DFT results

formula	space group	case	theory	remark	result
AgRbCsP	Ama2	-	GGA-PBEsol	doubtful	static dielectric constant κ 12.7
Al$_{12}$Co (001)	Im$\bar{3}$	11.1 Å slab	HSE	doubtful: it includes the strain energy of another functional's geometry	specific surface energy 1.04 J/m^2
Al$_{3}$N$_{2}$As	P6$_{3}$mc	-	r²SCAN	-	mean density of states in a window of roughly ±0.4 eV centred on E$_{F}$ 0.084 states/eV per atom
LaMn4Al8	I4/mmm	neutral La interstitial, 26-atom cell, from the pure elements	HSE	not the ground state; doubtful: it includes the strain energy of another functional's geometry	formation enthalpy 7.66 eV
Zr$_{2}$B	C2/m	-	GGA-PBEsol	-	bulk modulus 131 GPa
ZnAg$_{2}$Ni$_{10}$Sb$_{3}$	Pmm2	dopants far apart	r²SCAN	-	mean density of states in a window of roughly ±0.4 eV centred on E$_{F}$ 0.702 states/eV per atom; binding energy E$_{b}$ of the defect pair (negative for attraction) -0.640 eV
PuRu	Pm-3m	(110) surface, 7.0 Å film	LDA	doubtful	work function φ 3.44 eV
AgBaO$_{2}$	P4/mmm	Ca replacing Ba, doped with 25% calcium	r²SCAN	-	mean density of states in a window of roughly ±0.4 eV centred on E$_{F}$ 0.167 states/eV per atom